Calculated properties

With phonons alone in PBEsol, at 300 K, we obtain for CsCaAuHg3 (P3m1) a mean free path of electrons at 300 K of 4.9 nm. Calculations on ScSe (scandium monoselenide) (P6₃/mmc) with phonons alone in PBEsol, at 300 K yield a mean free path of electrons at 300 K of 4.8 nm.